Calculated properties

r2SCAN meta-GGA gives CaRu2Sb3 (Cmcm) an imaginary part of the interband dielectric function at 0.5 eV of 32, an imaginary part of the interband dielectric function at 0.75 eV of 22, an imaginary part of the interband dielectric function at 1 eV of 12, an imaginary part of the interband dielectric function at 1.25 eV of 14, an imaginary part of the interband dielectric function at 1.5 eV of 15 and an imaginary part of the interband dielectric function at 2 eV of 17.
r2SCAN meta-GGA predicts that InCuHf4C2 (P-6m2, hexagonal) has an imaginary part of the interband dielectric function at 0.5 eV of 36, an imaginary part of the interband dielectric function at 0.75 eV of 31, an imaginary part of the interband dielectric function at 1 eV of 45, an imaginary part of the interband dielectric function at 1.25 eV of 32, an imaginary part of the interband dielectric function at 1.5 eV of 17 and an imaginary part of the interband dielectric function at 2 eV of 12.
r2SCAN meta-GGA predicts that AlGa3Rh2Sc2 (Cm, monoclinic) has an imaginary part of the interband dielectric function at 0.5 eV of 55, an imaginary part of the interband dielectric function at 0.75 eV of 43, an imaginary part of the interband dielectric function at 1 eV of 26, an imaginary part of the interband dielectric function at 1.25 eV of 19, an imaginary part of the interband dielectric function at 1.5 eV of 21 and an imaginary part of the interband dielectric function at 2 eV of 15.
r2SCAN meta-GGA gives Rh4RaO8 (R-3m, rhombohedral) an imaginary part of the interband dielectric function at 3 eV of 4.0 and an imaginary part of the interband dielectric function at 5 eV of 5.0.